Computed values

* Na2Zn3Cd5P2As4 (space group No. 42): HSE calculated smallest direct gap 0.565 eV
* BaAl4O7 (space group No. 15): GGA-PBEsol calculated band gap 3.67 eV
* TaWGe (space group No. 189): DFT-LDA density of states within about 0.2 eV of the Fermi level 0.345 states/eV per atom
* cubic Laves phase YCo2 (space group Fd-3m): r²SCAN net magnetic moment 0.64 μB/atom; vs lab value: YCo2 (amorphous): saturation moment per atom 1.07 μB (approximate, moment per Co atom)
* Nb5S2 (space group No. 139): r²SCAN+D3(BJ) volume 16.9 Å³/atom
* Pt3AuSi6 (space group R-3m): MACE-MPA-0 (machine-learned potential) formation energy -0.35 eV/atom
* Au2ZnSiSe2Te2 (space group No. 5): r²SCAN transverse speed of sound in a polycrystal 1.506 km/s, elastic Debye temperature 168.5 K
* HfAlN (space group P4/nmm): HSE bulk modulus 137 GPa
* AuPbBi (space group No. 156): MACE-MPA-0 (machine-learned potential) (remark: without LO-TO splitting) highest zone-center phonon frequency 114 cm-1
* Zr4FeN2 (space group No. 63), AFM, alternating (001) planes: GGA-PBEsol volume 14.6 Å³/atom
* MnGe4Se5 (space group No. 79): PBEsol+U+SOC (remark: not the ground state) largest spin moment on one atom 4.506 μB, largest orbital moment on one atom, in size 0.009 μB
* ZnSnP14 (space group No. 62), -3% axial strain in the [010] direction: r²SCAN uniaxial stress, positive in tension -5.920 GPa